DFT results

DFT-r2SCAN predicts that BaGa₂In₂ (No. 139) (at 4 gigapascals) has a lattice constant a of 4.670 Å, a c-axis lattice parameter of 11.06 Å, a mass per unit volume of 6.973 g/cm^3, a mean nearest-neighbour (NN) spacing of 2.812 Å, a minimum distance from Ba to its nearest neighbors of 3.527 Å and a d_max from Ba to its first coordination shell of 3.619 Å.
r2SCAN+rVV10 gives In2ZrF6 (P-3m1) (-1.2% biaxial strain in the (0001) plane) a lattice constant a of 6.025 Å, a c-axis lattice parameter of 4.949 Å, a mass per unit volume of 4.641 g/cm^3, a mean nearest-neighbour (NN) spacing of 2.119 Å, a minimum distance from In to its nearest neighbors of 2.473 Å and a d_max from In to its first coordination shell of 2.473 Å.
DFT-r2SCAN predicts that BaCuZnAl (R3m) has a lattice constant a of 4.346 Å, a c-axis lattice parameter of 17.61 Å, a mass per unit volume of 5.071 g/cm^3 and a mean nearest-neighbour (NN) spacing of 2.711 Å.
Experiment gives FeS2 (Pa-3) a = 5.418 Å (pyrite) and a density of 4.9 g/cm³ (pyrite, natural mineral). DFT-r2SCAN gives pyrite FeS₂ (No. 205) a lattice constant a of 5.403 Å, a mass per unit volume of 5.052 g/cm^3, a mean nearest-neighbour (NN) spacing of 2.188 Å, a minimum distance from S to its nearest neighbors of 2.152 Å and a d_max from S to its first coordination shell of 2.258 Å.